First-principles data

- B2 ScZn(1 1 0) slab, 14.0 Å thick: r²SCAN surface energy per unit area 1.46 J m⁻²
- As$_{7}$Ga$_{6}$In [R3], C substitutional on As (CAs) (site 2 of 3), 1/14 substitution: r²SCAN unit cell dimension a 10.54 angstrom, unit-cell edge length c 9.847 angstrom, ⟨d⟩ from the doped site to its 4 NNs 2.068 angstrom, atomic volume change ΔΩ/Ω$_{0}$ -4.192 %